DFT results

BaPdIn2Ge (I4mm), (112) surface | RPBE | adsorption energy of H by RPBE: -0.26 eV | adsorption energy of OH by RPBE: -0.47 eV | adsorption energy of H less that of OH by RPBE: 0.22 eV
hexagonal AlPdY (11-21) | RPBE | adsorption energy of H by RPBE: -0.64 eV
Sb2TeS2 (Pnma), (100) surface | RPBE | adsorption energy of H by RPBE: 1.17 eV
Fe7GaAl4 (P-3m1), (10-14) surface | RPBE | adsorption energy of H by RPBE: -0.30 eV | adsorption energy of CH3 by RPBE: 0.89 eV | adsorption energy of H less that of CH3 by RPBE: -1.19 eV